DFT results

r²SCAN gives Mnᵢ diffusion in rutile tin dioxide (path: the lowest for long-range travel along one line, charge +2) (remark: not checked against measurements) a migration barrier of 0.22 eV and a migration volume (positive if pressure raises the barrier) of -0.3 Å³.
GGA-PBEsol predicts that diffusion of the pair of substitutional W and a vacancy on Rh sites along the Σ3 (112)[1-10] symmetric tilt grain boundary in CsCl-type RhAl (remark: not checked against measurements; a path might leave an antisite behind) has a migration barrier (along [11-1]) of 3.90 eV, a migration barrier in the easiest direction minus the bulk's of -0.08 eV and a migration barrier in the easiest direction minus the bulk's, plus the segregation energy of -0.79 eV.
r²SCAN predicts that diffusion of the interstitial F along the coincidence interface of tetragonal MoSi2(110) with Ti-terminated TiN(111) (coincidence-site match of 4:9 surface cells, θ = 0.1°, TiN strain 0.9%, 0.6%) (remark: this method missed its lab check; an idealized interface) has a migration barrier (along [-111]) of 1.63 eV, a migration barrier (in the plane, perpendicular to [-111]) of 1.63 eV, a migration barrier in the easiest direction minus the bulk's of 1.16 eV and a migration barrier in the easiest direction minus the bulk's, plus the segregation energy of -2.96 eV.
RPBE gives diffusion of the pair of substitutional As and a vacancy on Si sites along the (131) twin boundary in C54 TiSi2 (a < b < c) (remark: not checked against measurements) a migration barrier (along [10-1]) of 1.56 eV, a migration barrier (in the plane, perpendicular to [10-1]) of 1.61 eV, a migration barrier in the easiest direction minus the bulk's of 0.86 eV and a migration barrier in the easiest direction minus the bulk's, plus the segregation energy of -0.32 eV.